DFT results

With r2SCAN, we obtain for the (101) surface of Y2AlS (Cmcm) a vacuum work function of 3.3 eV. Calculations on the (10$\bar{1}$) PdAl$_3$ surface (P2$_1$/m) with r2SCAN yield a vacuum work function of 4.2 eV. With r2SCAN, we obtain for the (10$\bar{1}$1) PuNi3-type YIr$_3$ surface a vacuum work function of 3.4 eV. Calculations on the (151) Sc$_3$Sn$_7$ surface (Cmmm) with r2SCAN yield a vacuum work function of 4.1 eV. Calculations on the (101) SrGaP surface (Pnma) with r2SCAN yield a vacuum work function of 2.6 eV. Calculations on the (116) LaIr$_2$In$_7$ surface (I4/mmm) with r2SCAN yield a vacuum work function of 4.0 eV. Calculations on the (100) Y$_2$Zr$_3$Si$_4$ surface (P4$_1$2$_1$2) with r2SCAN+rVV10 yield a vacuum work function of 3.8 eV. With r2SCAN, we obtain for the (130) surface of Ti3AsN (Cmcm) a vacuum work function of 3.8 eV. Calculations on the (201) KCd$_2$Sb$_2$ surface (P4/nmm) with r2SCAN+rVV10 yield a vacuum work function of 3.5 eV. Calculations on the (021) surface of Fe5Ni3 (Cmmm) with r2SCAN yield a vacuum work function of 4.9 eV. Calculations on the (201) Zr$_6$O surface (P222$_1$) with r2SCAN yield a vacuum work function of 3.8 eV. Calculations on the (221) L12-ordered CoPd$_3$ surface with r2SCAN yield a vacuum work function of 4.7 eV. Calculations on the (010) TbFeSi$_2$ surface (P2$_1$/m) with r2SCAN yield a vacuum work function of 4.0 eV. Calculations on the (111) Ta$_4$CoBe surface (P4/mcc) (without spin polarization) with r2SCAN yield a vacuum work function of 4.2 eV. With r2SCAN, we obtain for the (101) Mg$_2$Ni$_4$C surface (I4$_1$/amd) (without spin polarization) a vacuum work function of 3.9 eV. Calculations on the (111) Hf$_2$GaSb$_3$ surface (P$\bar{4}$m2) with r2SCAN yield a vacuum work function of 4.4 eV. With r2SCAN, we obtain for the (10$\bar{1}$1) Ti$_2$N surface (P$\bar{3}$1m) a vacuum work function of 3.0 eV. With r2SCAN, we obtain for the (310) TiVC surface (I$\bar{4}$2d) a vacuum work function of 4.1 eV. Calculations on the (110) VMnCoGa surface (F$\bar{4}$3m) with r2SCAN yield a vacuum work function of 4.6 eV. With r2SCAN+rVV10, we obtain for the (100) cubic perovskite BaBiO$_3$ surface a vacuum work function of 4.8 eV. Calculations on the (101) RuSb surface (Pnma) with PBEsol yield a vacuum work function of 4.7 eV. Calculations on the (010) ZrSi2-type HfSi$_2$ surface with r2SCAN yield a vacuum work function of 4.2 eV. Measurements on HfSi2 (Cmcm) find a work function of 4.51 eV (298 K). Calculations on the (111) TaFeAs surface (Pnma) with r2SCAN yield a vacuum work function of 4.3 eV. With r2SCAN, we obtain for the (116) NbIr$_2$ surface (I4$_1$/amd) a vacuum work function of 5.0 eV. With r2SCAN, we obtain for the (0001) D019 Co$_3$Pt surface a vacuum work function of 4.9 eV. Calculations on the (211) surface of Pd (Fm-3m) with r2SCAN yield a vacuum work function of 5.0 eV. As measured, Pd (fcc (A1), Fm-3m) has a work function of 4.99 eV. With r2SCAN, we obtain for the (010) surface of Rb2MnO4 (Pnma) a vacuum work function of 4.4 eV. Calculations on the (113) surface of Pt5SnSi (P4/mmm) with r2SCAN yield a vacuum work function of 5.0 eV. Calculations on the (30$\bar{3}$1) BaPt$_3$Au$_2$ surface (P6/mmm) with r2SCAN yield a vacuum work function of 4.1 eV. With r2SCAN, we obtain for the (110) surface of Sr2IrO4 (I4/mmm) a vacuum work function of 4.4 eV. With RPBE, we obtain for the (20-1) surface of Pd16B3 (C2/c) a vacuum work function of 4.5 eV. With r2SCAN, we obtain for the (211) surface of Fe4Co5 (I4/mmm) a vacuum work function of 4.4 eV.